Calculated properties

Calculations on Ag incorporated on the Al site in amorphous Al$_2$O$_3$ (mean over sites, Fermi level at the valence band's top, against fcc Ag and fcc Al) with DFT-r2SCAN (remark: the same calculation in HSE06 failed its lab check; a learned potential made the glass) yield a formation energy in charge state +1 of 8.67 eV, a formation energy in charge state 0 of 8.79 eV, a formation energy in charge state -1 of 10.08 eV and a formation energy in charge state -2 of 11.77 eV.
Calculations on C at an interstitial site in amorphous Sc$_2$O$_3$ (mean over sites, Fermi level at the valence band's top, against graphite) with DFT-r2SCAN (remark: the same calculation in HSE06 failed its lab check; a learned potential made the glass) yield a formation energy in charge state -2 of 10.04 eV, a formation energy in charge state -3 of 13.64 eV and a formation energy in charge state -4 of 16.58 eV.
With DFT-HSE06, we obtain for F on O's site in amorphous HfAl2O5 (mean over sites, Fermi level at the valence band's top, against F2 molecules and O2 molecules) (remark: this method failed its lab check; a learned potential made the glass) a formation energy in charge state +1 of -3.34 eV.
Calculations on Ta on La's site in amorphous LaAlO3 (mean over sites, Fermi level at the valence band's top, against bcc Ta and double hcp La) with DFT-r2SCAN (remark: the same calculation in HSE06 failed its lab check; a learned potential made the glass) yield a formation energy in charge state +2 of -1.94 eV, a formation energy in charge state +1 of 1.25 eV, a formation energy in charge state 0 of 4.78 eV and a formation energy in charge state -1 of 8.59 eV.
Calculations on F incorporated on the O site in amorphous Ta$_2$O$_5$ (mean over sites, Fermi level at the valence band's top, against F2 molecules and O2 molecules) with DFT-r2SCAN (remark: the same calculation in HSE06 failed its lab check; a learned potential made the glass) yield a formation energy in charge state +1 of -3.20 eV, a formation energy in charge state 0 of 0.45 eV and a formation energy in charge state -1 of 4.23 eV.
With DFT-r2SCAN, we obtain for Na at an interstitial site in amorphous Hf$_2$Si$_2$N$_2$O$_5$ (mean over sites, Fermi level at the valence band's top, against bcc Na) (remark: the same calculation in HSE06 failed its lab check in oxides; a learned potential made the glass) a formation energy in charge state +1 of -3.35 eV and a formation energy in charge state 0 of -0.44 eV.
Calculations on N incorporated on the O site in amorphous WO$_3$ (mean over sites, Fermi level at the valence band's top, against N2 molecules and O2 molecules) with DFT-HSE06 (remark: this method failed its lab check; a learned potential made the glass) yield a formation energy in charge state +1 of 1.92 eV, a formation energy in charge state 0 of 4.87 eV and a formation energy in charge state -1 of 6.78 eV.
With DFT-r2SCAN, we obtain for Ta incorporated on the Ga site in amorphous InGaZnO$_4$ (mean over sites, Fermi level at the valence band's top, against bcc Ta and α-Ga) (remark: the same calculation in HSE06 failed its lab check; a learned potential made the glass) a formation energy in charge state +2 of -5.82 eV and a formation energy in charge state 0 of -1.51 eV.